Calculations on the reaction MoO2Cl2 → MoO2Cl* + Cl* at a full inhibitor layer of bis(dimethylamino)dimethylsilane (bound by SiMe2(NMe2)2 → SiC6H17N2* + ½ H2; 1.2 per nm²), less one molecule per cell, on bare Pt(111) surface (1.67 nm² cell, gas at 10 Pa) with transition-state theory on r2SCAN+rVV10 (remark: not checked against measurements; with estimated vibrations) yield a log10 of the reverse rate constant in s⁻¹ (400 °C) of 10.9 and a log10 of the forward rate per site in s⁻¹, ignoring the reverse reaction (400 °C) of 4.2.
With scalar-relativistic Hartree-Fock, we obtain for an isolated pair of neutral K and Cd atoms (lowest electronic state found, relative to the separate atoms) (remark: not checked against measurements) an interaction energy (2 Å apart) of 5.901 eV, an interaction energy (2.2 Å apart) of 3.664 eV, an interaction energy (2.4 Å apart) of 2.312 eV, an interaction energy (2.6 Å apart) of 1.465 eV, an interaction energy (2.8 Å apart) of 0.924 eV and an interaction energy (3 Å apart) of 0.578 eV.
Calculations on gaseous TaO2Cl⁻ (doublet, anion of: chlorodioxotantalum) with ωB97X-D3(BJ) yield a Ta-O distance (center to ligand) of 1.762 Å, a Ta-Cl distance of 2.407 Å, a Cl-Ta-O angle of 118 degrees and a O-Ta-O angle of 112 degrees.
Calculations on an Li atom dissolved interstitially in amorphous La₂O₃ (Fermi level at mid-gap) with r2SCAN (remark: not checked against measurements; a learned potential made the glass) yield a most stable charge state of 1 e.